Computed values

Crystal  Symmetry  Case  Theory  Remark  E_form [eV]
Ta₃WMo₈  P1  neutral V_Ta (site 1 of 3), 24-atom cell, chemical potentials of the pure elements  DFT (r2SCAN)  -  4.43
HfTa₂Si₂  P4/mbm  neutral V_Ta, 30-atom cell, chemical potentials of the pure elements  SCAN+rVV10  doubtful: it includes the strain energy of another functional's geometry  2.93